First-principles data

DFT (r2SCAN) predicts that Na2InGaH4 [Amm2] (+0.8% uniaxial deformation along [001]) (remark: without LO-TO splitting) has a maximum zone-center phonon frequency (no LO-TO splitting) of 1667 cm^-1.
DFT (r2SCAN) predicts that La4Zr4BiPb3 [I4mm] has a calculated VBM–CBM gap of 0.0 eV.
DFT (r2SCAN) predicts that WRu3AlGa [I4/mmm] has a cell volume per atom of 14 A^3/atom.
HISS+SOC gives CaSnSeO6 [P312] (remark: without LO-TO splitting) a maximum zone-center phonon frequency (no LO-TO splitting) of 755 cm^-1.